PBEsol run on intermetallic La2Au6Al (P-3m1, no. 164) finished: E_form = -0.7 eV per atom
BEEF-vdW run on GeCr2VSe6 (R3, no. 146) finished: net spin moment = 0.7 μ_B/atom
PBEsol run on Si2Te3, neutral Te(Si) (4-fold site) in a sheet, 30 atoms/cell (remark: doubtful) finished: work function = 4.4 eV
HSE06 run on intermetallic MgScPtCu (F-43m, no. 216), Ga(Pt), sublattice concentration 1/8 finished: density of states within about 0.4 eV of the Fermi energy = 0.417 states/eV per atom
OFR2 run on Mn2SCl2 (C2/m, no. 12) finished: highest spin magnetic moment among all atomic sites = 4.352 Bohr magnetons
r2SCAN run on NiAs-type TiSe, Sb(Ti), sublattice concentration 1/18 finished: density of states within about 0.4 eV of the Fermi energy = 0.749 states/eV per atom
rMS-RPBEl run on intermetallic Mg2La (P6_3/mmc, no. 194), neutral V(Mg) (site 1 of 2), 36 atoms/cell finished: density of states within about 0.4 eV of the Fermi energy = 1.038 states/eV per atom
HISS run on In7NP6 (Imm2), neutral P-on-In antisite (site 4 of 4), 28-atom cell finished: computed max. energy gap near E_F = 1.220 eV, computed E_gap (HOMO-LUMO) = 1.220 eV